crystal	symmetry	case	method	remark	result
free-standing monolayer 1H-MoS<sub>2</sub> with one Re_Mo substitutional defect and one adsorbed Bi atom	-	-	rev-vdW-DF2 on r2SCAN+rVV10 geometries	the same calculation in r2SCAN+rVV10 missed its lab check; may not be converged	E<sub>ads</sub> at the most favorable site, referenced to the isolated atom, positive for binding 0.96 eV; most favorable site energy, adatom on the perfect sheet as reference -0.56 eV
Sc adatom on a free-standing 1T-ZrS<sub>2</sub> monolayer with a nearest-neighbour S divacancy across the layer, one vacancy in the top and one in the bottom face	-	-	rev-vdW-DF2 on r2SCAN+rVV10 geometries	the same calculation in r2SCAN+rVV10 missed its lab check; includes a lasting relaxation of the sheet; the empty opening is metastable; a lower state that displaces an atom of the sheet isn't counted	E<sub>ads</sub> at the most favorable site, referenced to the isolated atom, positive for binding 4.85 eV; most favorable site energy, adatom on the perfect sheet as reference 0.07 eV
Ru	P63/mmc	Al-B pair (Al on Ru's site and interstitial B), 96-site supercell, 4.51 Å apart, sharing 1 host neighbour, B beside 6 Ru	PBEsol on rescaled r2SCAN geometries	not checked against measurements; the interaction reaches far, so further shells and periodic images may matter	E<sub>bind</sub> (> 0 attractive, < 0 repulsive) 0.079 eV
one Ta atom on free-standing pristine monolayer 1T-SnS2	-	-	rev-vdW-DF2 on r2SCAN+rVV10 geometries	the same calculation in r2SCAN+rVV10 missed its lab check; a lower state that displaces an atom of the sheet isn't counted	E<sub>ads</sub> at the most favorable site, referenced to the isolated atom, positive for binding 7.42 eV